DFT results

Calculations on the reaction Al* + BF3(g) → [1 B in Al's place]* + AlF3(g) at a top Al atom (originally bonded to 3 O) on adsorbate-free amorphous Al2O3 (1.11 nm² surface cell) with HSE06-D3(BJ)//r2SCAN+rVV10 (remark: not checked against measurements; one patch of a glass that a learned potential made) yield a reaction energy of the conversion of -0.07 eV.